vanadium mononitride in P-6m2, Al impurity, rich limits set by the pure elements or spontaneous vacancies, ignoring other compounds | r2SCAN (remark: this method missed its lab check; a structure wasn't relaxed in its final electronic state; this route is in doubt) | equilibrium activation energy of diffusion by V vacancies, from its most stable site (V-rich): 6.58 eV | equilibrium activation energy of diffusion by N vacancies, from its most stable site (V-rich): 7.81 eV | equilibrium activation energy of diffusion by V vacancies, from its most stable site (N-rich): 3.87 eV | equilibrium activation energy of diffusion by N vacancies, from its most stable site (N-rich): 15.94 eV